First-principles data

[r2SCAN+SOC] Nb2Ta2CN2 (Imm2): mean density of states in a window of roughly ±0.2 eV centred on E_F = 0.428 states/eV per atom
[r2SCAN+rVV10] lead(II) bromide (PbBr2) (P3m1, trigonal) (remark: without LO-TO splitting): ω_max(Γ) = 147 cm⁻¹
[HLE16] Mg4SnGeO8 (F-43m): effective mass of electrons = 0.40 m_e
[TASK] MgGa2Se3Te (P1, triclinic): effective mass of electrons = 0.33 m_e
[vdW-DF-cx] In4SSe (C2/m), +2% biaxial strain in the (001) plane: mean density of states in a window of roughly ±0.2 eV centred on E_F = 0.283 states/eV per atom, strain-induced change in total energy = 1.863 meV atom⁻¹, average in-plane normal stress (+ tensile, − compressive) = 0.520 GPa
[GGA-PBEsol] YCuS2 (P3m1, trigonal): lowest zone-center optical phonon frequency (negative if imaginary) = 95.40 cm⁻¹, average high-frequency dielectric constant = 9.111, n_∞ (orientational average) = 3.018
[r²SCAN] BeS (P42/mnm): E_form = -1.2 eV atom⁻¹; vs experiment: BeS (F-43m): formation enthalpy -234.3 kJ/mol (298 K)
[GAM] FeCoS2 (P-4m2, tetragonal) (remark: doubtful: it includes the strain energy of another functional's geometry): mixing enthalpy with respect to P4/nmm FeS and P4/nmm CoS = -28.35 meV atom⁻¹